Simulation summary

With r²SCAN+rVV10, we obtain for CoRu7 (Fm-3m) a ΔE_f of 0.19 eV per atom.
Calculations on Ca4Al2Ge2AsP (Pm) with DFT-r2SCAN (remark: doubtful) yield an optical extinction coefficient at a wavelength of 589 nm of 1.122.